Ba2CuSn3 in Fmmm was studied in r²SCAN, where its ε_2 at 3 eV excluding the intraband (Drude) term equals 12 and its ε_2 at 5 eV excluding the intraband (Drude) term equals 6.2.